Simulation summary

MoReS₃Te (P3m1, #156)
functional: PBE+D3(BJ)
electronic density of states near the Fermi level (within about 0.2 eV): 0.484 states/eV per atom
spin polarisation near the Fermi level: 5.72 %
highest spin magnetic moment among all atomic sites: 0.225 μB